Simulation summary

r2SCAN on r2SCAN+rVV10 geometries gives intact adsorbed AlMe2Cl on (101) surface of α-cristobalite SiO<sub>2</sub> bearing 2.4 trimethylsiloxy and 2.4 OH groups per square nanometer (adsorption density 0.61 nm⁻²) (remark: one of several forms of this termination) a shift of the vacuum level by the adsorbate (relative to the adsorbate-free surface) of 0.32 eV. harmonic transition-state theory on RPBE//rev-vdW-DF2 predicts that the transfer of one N(CH<sub>3</sub>)<sub>2</sub> ligand from adsorbed Al(N(CH<sub>3</sub>)<sub>2</sub>)2F to the Al/Rh-terminated RhAl(110) surface to leave adsorbed Al(N(CH<sub>3</sub>)<sub>2</sub>)F has a log10 of the forward rate constant in s⁻¹ (200 °C) of 6.4, a log10 of the forward rate constant in s⁻¹ (300 °C) of 7.7, a log10 of the forward rate constant in s⁻¹ (400 °C) of 8.5, a log10 of the backward rate constant in s⁻¹ (300 °C, per site at unit coverages) of 8.8 and a log10 of the reaction probability per collision from the gas (300 °C) of -2.1.